Simulation summary

formula & symmetry & system & theory & remark & result \\
\hline
InGaZnO$_{4}$ (IGZO) & P2/m, #10 & N–Zn defect pair (N$_{\mathrm{O}}$–Zn$_{\mathrm{Ga}}$), Ga and Zn ordered in rows, charge +1, spin 1/2, on the O site with 2 Ga and 2 Zn at a mean 1.99 Å, about Cs symmetry, nucleus: In with 5 O at 2.10 to 2.17 Å, 4.1 Å from the atom with the most spin, mean of 2 alike & hybrid DFT (HSE06) & this charge is never the stable one & quadrupolar coupling constant C$_{Q}$ of ¹¹⁵In 270 MHz; EFG asymmetry parameter η 0.50; site spin magnetisation (Voronoi-cell integration) 0.001 electrons \\
bixbyite In2O3 & Ia-3 & Co on In's site, charge +1, spin 1/2, on the In site with 6 O at a mean 2.18 Å, about S6 symmetry, nucleus: In with 6 O at 2.11 to 2.22 Å, 3.82 Å from the atom with the most spin, mean of 6 alike & r²SCAN on HSE06 geometries & - & quadrupolar coupling constant C$_{Q}$ of ¹¹⁵In -139 MHz; site spin magnetisation (Voronoi-cell integration) 0.001 electrons \\